Simulation summary

According to ωB97X-D3(BJ), the pre-reactive complex for the protonolysis reaction WBr₅ + HCOOH → W(HCOO)Br₄ + HBr in the gas phase (doublet state) has a H-Br distance (bond that the reaction forms) of 2.15 Å and a H-Br Mayer bond order (bond that the reaction forms) of 0.16.
At the ωB97X-D3(BJ) level, the activated complex in the gas-phase protolytic reaction between TiBr$_{4}$ and CH$_{3}$SH that yields Ti(CH$_{3}$S)Br$_{3}$ and HBr (on the singlet potential energy surface) shows a H-Br distance (forming bond) of 1.56 Å and a H-Br Mayer bond order (forming bond) of 0.64.
At the ωB97X-D3(BJ) level, the gas-phase silylation reaction NbBr$_{5}$ + SiHCl$_{3}$ → Nb(SiCl$_{3}$)Br$_{4}$ + HBr shows a H-Br distance (new bond in the second product) of 1.42 Å and a H-Br Mayer bond order (new bond in the second product) of 0.99.